Simulation summary

r2SCAN run on Pt7Al (Fm-3m), on the lattice of Hg7Al finished: calculated band gap = 0.00 eV
r²SCANh run on In3GaTeSe2S (Cm), Cm order with 50% unlike pairs (remark: doubtful: it includes the strain energy of another functional's geometry) finished: energy relative to the Pm order = 6.091 meV/atom
r2SCAN run on beta-Y2NCl3, -1.2% uniaxial strain along [010] finished: lattice constant a = 15.88 Å, lattice constant b = 3.780 Å, lattice constant c = 10.57 Å, density = 3.618 g/cm³, mean distance to the nearest neighbour = 2.499 Å, shortest distance from N to its first shell of neighbours = 2.235 Å
PBEsol run on orthorhombic In2Ga2AlSb5 (No. 20) (remark: doubtful: it relaxed to a cell whose proportions differ from the given one's by over 8%) finished: volume = 31.0 Å³ per atom
r²SCAN+D3(BJ) run on orthorhombic Nb3Mo13 (No. 38), -2.4% biaxial strain in the (001) plane finished: density of states within about 0.4 eV of the Fermi level = 0.512 states/eV per atom, energy relative to the unstrained cell = 24.86 meV/atom, mean in-plane stress, positive in tension = -11.25 GPa
SCAN+rVV10 run on cubic Cs3AsF6 (No. 225) finished: calculated band gap = 4.61 eV
EAM (force field) run on monoclinic Fe3Co4Pd (No. 6) finished: bulk modulus = 190 GPa
r2SCAN run on monoclinic In8Al2P8BiSb (No. 6) finished: formation energy = -0.32 eV per atom
PBEsol+DMFT run on MnSn6 (Cmcm), at 3 GPa finished: largest lasting moment of a d shell in the paramagnet = 3.336 μB, largest instantaneous moment of a d shell = 3.524 μB
SCAN run on monoclinic silane (SiH4) (No. 15), at 8 GPa finished: onset of strong absorption (10 per μm) = 6.226 eV, reflectance at 589 nm = 10.90 %, refractive index at 589 nm = 1.986, extinction coefficient at 589 nm = 0.000, refractive index at 193 nm = 2.986, extinction coefficient at 193 nm = 0.228
r²SCAN0 run on Al6C3N2 (R-3m), +1% uniaxial strain along [1-100] (remark: doubtful: the step to a band edge, which was taken from another method's bands, may not hold here) finished: calculated band gap = 1.13 eV
HSE12 run on tetragonal ordered In0.8Ga0.2N (No. 82), +2.4% biaxial strain in the (001) plane finished: volume = 14.7 Å³ per atom